DFT results

Formula	System	Theory	Remark	Core-level Zn 2p3/2 binding energy (from the vacuum level of the adsorbate-free surface, calibrated to one measured line) [eV]
hydroxyl-covered wurtzite-type ZnO(0001) bearing 5.6 bridge-bonded OH groups per square nanometer	surface Zn atom (bonded to 5 O; 1.2 Å below the adsorbate-free surface's top heavy atom; one of 2 alike) beside the adsorbed product of the step OH* + EtSH → SEt* + H2O, coverage 0.92 per nm²	PBEsol ΔSCF on r2SCAN+rVV10 geometries	its lab check passed, but had no case like this; the slab has an unscreened polarization field; the slab's own field lowers the top's lines by roughly 0.2 eV against the substrate's; its calibration, in a metal, may not carry over; the product may have lower forms	1024.18
OH-terminated amorphous InGaZnO₄ (6.9 OH nm⁻²)	surface Zn atom (bonded to 3 O, and to O of the adsorbate; 3.4 Å below the adsorbate-free surface's top heavy atom) beside the adsorbed product of the step O-Zr(NEtMe)3* + H2O → O-Zr(NEtMe)2(OH)* + HNEtMe (earlier: Zr(NEtMe)4 binds at O-H and loses NEtMe as HNEtMe), coverage 0.86 per nm²	HSE06 ΔSCF on r2SCAN+rVV10 geometries	its lab check passed, but had no case like this; one small patch, and a learned potential made the glass; the surface is metastable, as it has a lower form; its calibration, in a metal, may not carry over; the product may have lower forms	1026.01